LAK predicts that interstitial H in a TiN(001)/a-HfO$_2$/TiN(001) stack (1.6 Å from the electrode's outer plane at interface 1, 8.6×10¹³ per cm²) (remark: one site in one model; includes a wider rearrangement of the stack; not checked against measurements) has a formation energy at the electrode's Fermi level (against H2 molecules) of -0.82 eV.